## layered hexagonal (held flat) Al0.83Sc0.17N with La on 8.33% of the cation sites, stress-free, one quasi-random Al36Sc8La4N48 cell
r2SCAN+rVV10 results
remark: not checked against measurements
relative energy (wurtzite phase = 0): 209.5 meV per formula unit

## N_O in amorphous In-Ga-Zn-O (In:Ga:Zn = 4:1:1), parent site O, CN = 3: Ga (1.82 Å), In (2.11 Å), In (2.17 Å)
HSE06 (relaxed in HSE06) results
remark: a learned potential made the glass; not checked against measurements, and a related check on crystals missed; one site in one model
(+/0) thermodynamic transition level below the conduction band edge: 0.85 eV
(0/-) thermodynamic transition level below the conduction band edge: 0.37 eV
(+/-) thermodynamic transition level above the valence band edge: 1.69 eV
(+/0) thermodynamic transition level above the valence band edge: 1.45 eV
(0/-) thermodynamic transition level above the valence band edge: 1.93 eV

## gaseous SiFBr3, name: tribromofluorosilane
ωB97M-V//ωB97X-D3(BJ) results
remark: not checked against measurements
adiabatic electron affinity: 1.06 eV
anion vertical electron detachment energy (VEDE): 2.85 eV

## Si2Cl6 adsorbed on Si-terminated ZrSi2(021) (axes c < a < b)
rev-vdW-DF2 results
maximum Cl-Si bond length within the adsorbate: 2.06 Å
Si-Si bond length of the adsorbed species: 2.37 Å

## amorphous In-Ga-O with In:Ga = 3:1, O atom (bonded to 2 In and 1 Ga; 2.86 Å from the defect) at an O vacancy holding one H (charge +1; as H on metal; the missing O was bonded to 1 In and 2 Ga; nearest metals Ga at 2.1 Å, In at 2.3 Å, Ga at 2.7 Å, Ga at 3.3 Å and In at 3.5 Å)
DFT (r2SCAN) results
remark: such values missed their lab check; a learned potential made the glass
NQCC C_Q for ¹⁷O: 4.97 MHz
EFG asymmetry parameter η: 0.34

## single Rh adatom at a densely packed step edge of Cu(100)
transition-state theory on PBEsol with r2SCAN+rVV10's prefactor results
remark: the same calculation in r2SCAN+rVV10 missed its lab check on barriers; the adatom is metastable, as it's lower once it enters or rearranges the surface
ledge-diffusion hop rate per path along the step bottom at 25 °C: 18000 s⁻¹
ledge-diffusion hop rate per path along the step bottom at 100 °C: 840000 s⁻¹
ledge-diffusion hop rate per path along the step bottom at 250 °C: 6.6e+07 s⁻¹
ledge-diffusion hop rate per path along the step bottom at 400 °C: 7.4e+08 s⁻¹

## NiAl (nickel monoaluminide) (Pm-3m), hydrogen interstitial, 1 bar H2 atmosphere, in the absence of compound formation
RPBE on rescaled r2SCAN geometries results
remark: not checked against measurements
log₁₀ solubility of H (H/host atomic ratio) at 100 °C: -14.6
log₁₀ solubility of H (H/host atomic ratio) at 400 °C: -9.5
log₁₀ solubility of H (H/host atomic ratio) at 800 °C: -7.1

## SiN(C(CH3)(NCH(CH3)2))(CH(CH3)2) adsorbed on Co/Si-terminated CoSi2(110)
r2SCAN+rVV10//rev-vdW-DF2 results
remark: the same calculation in rev-vdW-DF2 missed its lab check
ΔE_form (ref. CH4(g), NH3(g), SiH4(g), H2(g)): 5.19 eV

## 4H-SiC (P63mc) at a substitutional N doping level of 7.6×10²⁰/cm³ (1.56% of Si lattice sites), periodically repeated neutral dopants, k site coordinated by 4 C, r2SCAN lattice constants of the pristine host, site symmetry m, no SOC
HSE06 on r2SCAN geometries results
remark: not checked against measurements; another form is close in energy, and other methods may prefer it; the valence band edge is ill-defined
shift of the lowest minority-spin VBM-derived level upon doping: -0.235 eV
minority-spin spectral weight of the lowest VBM sublevel: 19 %
dopant-induced shift ΔE of the second-lowest sublevel of the minority-spin valence-band edge: 0.002 eV
minority-spin spectral weight of the second-lowest level of the split valence band edge: 49 %
shift on doping of the third-lowest level into which the valence band edge splits (minority spin): 0.517 eV
spectral weight of the third-lowest level into which the valence band edge splits (minority spin): 21 %

## antipolar HfO2 (orthorhombic, Pbca, No. 61) with site occupancies of 3.12% Al (cation) and 1.56% F (anion), σ = 0, single SQS configuration, Hf31AlO63F
r2SCAN+rVV10 results
remark: not checked against measurements
min(apc, bpc, cpc): 4.984 Å
middle pseudocubic lattice parameter: 5.042 Å
longest pseudocubic axis: 5.211 Å

## the reaction HCl* + O* → OH* + Cl* on Al-terminated θ-CuAl2(001)
r2SCAN+rVV10//rev-vdW-DF2 results
remark: not checked against measurements
surface reaction energy ΔE, each adsorbate in its own cell: -0.94 eV

## IrSi thermal ALD (Ir(CH2CHCH2)3 → SiH2Cl2 pulse sequence) on IrSi(011) (Si-terminated, b < a < c), doses: 10 Pa for 2 s then 100 Pa for 10 s, with 5 s purges
a mean-field microkinetic model on rev-vdW-DF2 (worse than guessing on published processes) results
remark: this model missed its lab check; growth from the precursor alone may be false; the model has no sink for the precursor's carbon, so any that stays limits growth; self-limited growth, off the film's composition, with solid C favoured; not yet steady
net Ir deposition per ALD cycle at 200 °C: 0.26 atoms/nm²
net Si deposition per ALD cycle at 200 °C: 0.12 atoms/nm²

## ZrSiO4 (I41/amd), Mg on Zr's site
hybrid DFT (HSE06) results
remark: this charge state isn't settled
nearest-neighbor Mg-O distance (charge state -2): 2.14 Å
magnitude of the Mg displacement from its lattice site for defect charge -2: 0.00 Å

## gaseous B(OH2), name: aquaboron
ωB97M-V without VV10//ωB97X-D3(BJ) results
remark: not checked against measurements
isotropic static electronic polarizability: 6.13 Å3

## gaseous nacnac, name: the neutral radical of the N,N'-dimethyl-2,4-pentanediiminato ligand
ωB97M-V without VV10//ωB97X-D3(BJ) results
remark: not checked against measurements
isotropic static electronic polarizability: 17.1 Å3

## rhombohedral perovskite lanthanum aluminum oxide, oxygen–aluminum divacancy, charge state -1
DFT (r2SCAN) results
mean Bader charge on 4 O atoms at 2.2 Å from the defect centre: -1.45 e
mean Bader charge on 2 La atoms at 2.8 Å from the defect centre: 2.13 e
mean Bader charge on 2 La atoms at 2.9 Å from the defect centre: 2.13 e
Bader atomic charge at a single O site (distance to defect centre: 3.0 Å): -1.45 e
Bader atomic charge at a single Al site (distance to defect centre: 3.0 Å): 2.48 e
mean Bader charge on 3 O atoms at 3.2 Å from the defect centre: -1.57 e

## dissociative (e,2e) reaction of gas-phase SiH2FI leading to neutral SiHFI and the H⁺ ion
r2SCAN-D4//ωB97X-D3(BJ) results
remark: not checked against measurements
0 K thermochemical limit for the reaction: 17.27 eV

## amorphous SiO2 with 4.1 OH per nm², reaction O-[C3H9Si]* + Ru(EtCp)2 → O-Ru(EtCp)* + [C3H9Si]EtCp (Ru(EtCp)2 = bis(ethylcyclopentadienyl)ruthenium) at a full inhibitor layer of (diethylamino)trimethylsilane (bound by SiMe3(NEt2) + H* → SiC3H9* + C4H11N; 2.8 per nm²), 1.45 nm² cell, gas at 10 Pa
transition-state theory on HSE06-D3(BJ)//r2SCAN+rVV10 results
remark: not checked against measurements; a structure isn't fully relaxed; from a constrained structure, not a true saddle; one patch of a glass that a learned potential made; the final products' energy is unknown; the slab has a lower form; with estimated vibrations
log10(net TOF / s⁻¹) at 150 °C, without competing reactions: -31.9
log10(net TOF / s⁻¹) at 250 °C, without competing reactions: -26.4
log10(net TOF / s⁻¹) at 350 °C, without competing reactions: -22.7

## AlH3(N(CH3)3)* decomposition to AlH3* and N(CH3)3* over W(110)
rev-vdW-DF2 results
remark: the barrier may be too low, as DFT didn't follow the whole path; it probably has a faster way to split
Al-N bond length in the transition state (breaking bond): 3.14 Å
ν‡ (magnitude of the imaginary frequency, fixed slab): 47 cm⁻¹
q_ads(TS), net Bader charge: -0.05 e
zero-point vibrational energy correction to the forward reaction barrier: -0.11 eV

## B3 aluminium arsenide, arsenic-site oxygen, relaxed off-site O configuration, -1 charge state
DFT (r2SCAN) results
off-center displacement of O: 0.87 Å

## amorphous Ga-Zn-O with Ga:Zn = 1:5, Zn atom (neighbours O at 1.88, 1.96, 2.09 and 2.15 Å; nearest metal Zn at 2.66 Å; 4.24 Å from the defect) at interstitial H (charge 0; as H on metal; nearest metals Zn at 1.7 Å, Zn at 1.8 Å, Zn at 2.4 Å, Zn at 2.7 Å and Zn at 3.4 Å)
HSE06 on r2SCAN geometries results
remark: a learned potential made the glass; the structure isn't a minimum in HSE06; this form is never the stable one in HSE06
s-orbital spin population in the atom's PAW sphere: -0.001 electrons
p-orbital spin population in the atom's PAW sphere: 0.003 electrons
l = 2 spin population in the atom's PAW augmentation sphere: 0.005 electrons

## hydrogen-terminated Si(001) 2×1 surface, band of the bend of H bonded to two Si (mixed with the bend of SiH bonded to two Si; the higher in wavenumber of 2 such; one mode per cell) at the reacting site after the step H* + H* → H2(g) (with both atoms from the first of two neighbouring top atoms that aren't dimerised (SiH-H and SiH-H); each site atom also has an outer H), A_cell = 2.4 nm²
r2SCAN+rVV10 results
remark: the product may have lower forms
harmonic frequency: 812 cm⁻¹
harmonic vibrational frequency upon H-to-D isotopic substitution: 599 cm⁻¹

## Ru(CO)(ads) → Ru(ads) + CO(ads) on Ru(10-11)
r2SCAN+rVV10//rev-vdW-DF2 results
remark: this method puts whole depositions too far uphill
surface reaction energy ΔE, each adsorbate in its own cell: -0.01 eV

## the reaction CH3CH2CH2CH2* → CH3CH2CH2CH* + H* on Co/Si-terminated CoSi(100)
rev-vdW-DF2 results
remark: this method missed its lab check
forward activation barrier from the adsorbed reactant: 0.53 eV

## AlN(0001) with θ(NH2) = 0.75 and θ(NH3) = 0.25 per top-layer Al atom, bis(cyclopentadienyl)ruthenium adsorbed, lateral cell area 1.00 nm², under 10 Pa of gas
transition-state theory on rev-vdW-DF2//r2SCAN+rVV10 results
remark: not checked against measurements; the polar slab has an unscreened field
log10 of the equilibrium fractional coverage by the intact molecule at 250 °C, ignoring reactions: -8.6

## glassy InGaZnO4, O atom (bonded to 2 In and 1 Ga; 2.55 Å from the defect) at interstitial H (charge -1; as H on metal; nearest metals Zn at 1.7 Å, In at 1.8 Å, Ga at 2.9 Å, Zn at 3.0 Å and In at 3.2 Å)
DFT (r2SCAN) results
remark: not checked against measurements; a learned potential made the glass; usually not the lowest form at this charge; includes a lasting rearrangement of the glass; without the cell's charged background, about 0.2 eV higher per unit of positive charge; with the core hole its sign may differ
O 1s XPS binding energy shift (initial-state approximation) referenced to the mean of all O sites in the defect-free film: -0.45 eV
change in the atom's initial-state O 1s binding energy on introducing the defect: -0.34 eV

## *SiI2CH3 → *SiICH3 + *I on t-MoSi2(112) (tetragonal phase, Si-terminated)
rev-vdW-DF2 results
remark: this method missed its lab check
forward activation barrier from the adsorbed reactant: 0.39 eV

## an adatom of Co on free-standing monolayer 2H-MoTe2
hybrid DFT (HSE06) results
remark: the same atoms are lower as another defect; such values missed their lab check
(+/0) thermodynamic transition level above the valence band edge: 0.85 eV
(+/0) thermodynamic transition level below the conduction band edge: 0.72 eV
ε(+1/0) vs. vacuum: -4.36 eV

## c-indium sesquioxide, fluorine interstitial adjacent to a fluorine interstitial, charge -1, spin 1/2, about C1 symmetry, nucleus: In with 6 O at 2.12 to 2.26 Å, 2.26 Å from the atom with the most spin
r2SCAN on HSE06 geometries results
remark: the isotropic part lacks core polarization
A_iso(¹¹⁵In): -63.7 MHz
anisotropic ¹¹⁵In hyperfine interaction constant b (A∥ = a + 2b): -2.01 MHz

## OSG (SiCOH) with one methyl group per three Si atoms (modeled as Si30C10O55H30), reaction Si-CH3 + H2O → Si-OH + CH4 of one molecule with one Si-CH3 bond, for one 1.83 Å Si–C bond selected for low product energy, attacked Si coordinated by 3 O and 1 C, leaving C by 3 H and 1 Si, at 109°, 112° and 113° to the breaking bond
rev-vdW-DF2 on r2SCAN+rVV10 geometries results
remark: barely checked against measurements; the glass is a bond-switching model; probably about 0.2 eV too low, to judge by coupled cluster on molecules
transition-state energy relative to the gas-phase molecule and pristine glass: 1.46 eV
reaction barrier measured from the molecule's most stable state beside the bond: 1.49 eV

## zinc-blende boron nitride, boron-site antimony, defects of charge +2 at 1×10²⁰ cm⁻³, 300 K, single-mode relaxation time approximation, no scattering by free electrons or holes
PBEsol (partly with r2SCAN force constants) + T-matrix and Boltzmann transport results
remark: the same calculation in r2SCAN missed its lab check on dopants that give free carriers; the defect's scattering is probably a little low; from a small supercell, whose images affect the defect strongly
phonon frequency at 50% thermal conductivity accumulation: 12 THz
phonon MFP Λ at κ_cum/κL = 50%: 81 nm

## CHCHC(O)CCHC(a) → CCHC(O)CCHC(a) + H(a) on the Mo(110) facet
r2SCAN+rVV10//rev-vdW-DF2 results
remark: the same calculation in rev-vdW-DF2 missed its lab check
forward activation barrier from the adsorbed reactant: 0.90 eV